DFT results

We ran B3LYP-D4/C-PCM with 12 explicit outer waters on the neutral complex [Cu(CO3)(H2O)4] in water (octahedral, doublet, ligand bound by 2 O; ligand, in any protonation state: carbonate) and found that its mean bond length from Cu to the ligand's O is 2.019 Å, its mean bond length from Cu to water is 2.241 Å, its number of hydrogen bonds donated to the outer waters is 7 and its number of hydrogen bonds accepted from the outer waters is 7.
When the neutral complex [Cu(H3SiO4)2(H2O)3] in water (square pyramidal, doublet, ligand bound by 2 O, protonated at O ×6; ligand, in any protonation state: silicate) is calculated with B3LYP-D4/C-PCM with 12 explicit outer waters, the mean bond length from Cu to the ligand's O is 1.907 Å, the mean bond length from Cu to water is 2.231 Å, the number of hydrogen bonds donated to the outer waters is 9 and the number of hydrogen bonds accepted from the outer waters is 7.
We ran B3LYP-D4/C-PCM with 12 explicit outer waters on [Cu(HO2)3(H2O)2]⁻ dissolved in water (square pyramidal, doublet, ligand bound by 3 O, protonated at O ×3; ligand, in any protonation state: peroxide) and found that its mean bond length from Cu to the ligand's O is 1.973 Å, its mean bond length from Cu to water is 2.268 Å, its number of hydrogen bonds donated to the outer waters is 3 and its number of hydrogen bonds accepted from the outer waters is 9.
We ran B3LYP-D4/C-PCM with 12 explicit outer waters on [Cu(H2PO2)(H2O)5]⁺(aq) (octahedral, doublet, ligand bound by 1 O; ligand, in any protonation state: hypophosphite) and found that its mean bond length from Cu to the ligand's O is 1.988 Å, its mean bond length from Cu to water is 2.195 Å, its number of hydrogen bonds donated to the outer waters is 9 and its number of hydrogen bonds accepted from the outer waters is 6.